DFT results

When a Mo dopant on a vanadium site in NiVO4 (#74) (1/6 substitution) is calculated with hybrid DFT (HSE06), the substitution energy is 0.85 eV.